Calculated properties

Calculations on Hg<sub>3</sub>Zn<sub>2</sub>SeTe<sub>4</sub> [R3m, #160] (-1% equibiaxial strain in (0001)) with PBEsol yield a volume of 30.3 Å³/atom.
With PET-OMAD-S (machine-learned potential), we obtain for NiAuSn<sub>8</sub> [C222, #21] a volume of 23.5 Å³/atom.
Calculations on CuMgO2 [P-6m2] with LDA yield a volume of 10.4 Å³/atom.
Calculations on In<sub>2</sub>GaAlAs<sub>4</sub> [P-4m2, #115] with r2SCAN yield a computed energy gap of 0.72 eV.